[GGA-PBEsol] Hf6PtAl2 (P-62m), at 4 GPa (remark: without LO-TO splitting): highest Γ-point phonon frequency = 330 cm-1
[r²SCAN] IrAsTe (Pca21) (remark: without LO-TO splitting): highest Γ-point phonon frequency = 257 cm-1